Simulation summary

a shorted capacitor of wurtzite Al0.67Sc0.33N (0001) between Pt(111) electrodes, 8 cation planes thick, ordered alloy with zigzag chains of the rarer cation, fcc Pt strained to fit the film, abrupt single-domain model, polarized from bottom to top, with one added H atom in the layer of cation plane 2 from the bottom, one per 55 Å², neutral cell by spin-polarized r2SCAN+rVV10 on geometries relaxed without spin (remark: not checked against measurements) → ΔE$_f$(added H), H$_2$ reference at 0 K, uncorrected 0.25 eV